First-principles data

crystal & space group & case & functional & result \\
\hline
GaSc$_{3}$O$_{6}$ & R3, No. 146 & P = 5 GPa & PBEsol & lattice parameter a 5.230 Å; lattice parameter c 14.47 Å; density ρ 4.368 g/cm^3; mean nearest-neighbour distance 1.974 Å; d$_{min}$(O–first shell) 1.903 Å; first-shell O bond distance (max.) 2.245 Å \\
AlGa$_{2}$As$_{3}$ & Imm2, No. 44 & biaxially strained by +3% in the (001) plane & GLLB-SC & calculated minimum direct band gap 1.073 eV \\